Computed values

We ran GGA-PBEsol on MgAu2 (Fd-3m) and found that its volume is 19 Å³/atom.
We ran GGA-PBE on Ni2InSb (Pmn21) (+1% uniaxial strain along [100]) and found that its density of states within about 0.2 eV of the Fermi level is 0.370 states/eV per atom, its energy relative to the unstrained cell is 0.291 meV/atom and its uniaxial stress, positive in tension is 0.351 GPa.
We ran rev-vdW-DF2 on tetragonal LaBiAl2O6 (P42/mcm, no. 132) (under an applied pressure of 16 GPa) (remark: doubtful: the pseudopotential, basis or grid may have caused an error) and found that its calculated smallest direct gap is 3.177 eV.
When La2MnSnO6 (C2/m) (+2% uniaxial strain along [100]) is calculated with AM05, the largest spin moment on one atom is 4.397 μB.
We ran PBE+U on rhombohedral LaMn3F15 (R3m, no. 160) and found that its magnetic moment is 0.2 μB/atom.
When rhombohedral ZrGeO4 (R-3m, no. 166) is calculated with GGA-PBEsol, the electron effective mass is 0.47 m_e.
When rhombohedral ordered Ga0.5Al0.5As0.5Sb0.5 (R3m, no. 160) (in the GaAlPSb lattice) is calculated with GGA-PBE, the hole mass (harmonic mean over directions) is 0.130 m_e.
When InGaAl2P4 (R3m) is calculated with GGA-PBEsol (remark: without LO-TO splitting), the highest zone-center phonon is 456 cm-1.
When trigonal ordered Sn0.5Si0.5C (P3m1, no. 156) (-1.2% (0001) biaxial strain) is calculated with MACE-MPA-0 (machine-learned potential), the energy relative to the unstrained cell is 4.223 meV/atom and the mean in-plane stress, positive in tension is -4.254 GPa.
We ran HSE on a nanosheet of CdSe and found that its calculated band gap is 1.2 eV.
When rhombohedral PtNiTe2 (R3m, no. 160) (+2.25% (0001) biaxial strain) is calculated with LDA, the density of states within about 0.2 eV of the Fermi level is 0.546 states/eV per atom, the mean Fermi velocity is 6.698 10⁵ m/s, the energy relative to the unstrained cell is 10.28 meV/atom and the mean in-plane stress, positive in tension is 3.594 GPa.
When tetragonal LiBa2LaTi4O12 (I4/mmm, no. 139) is calculated with LDA, the electron effective mass is 0.56 m_e.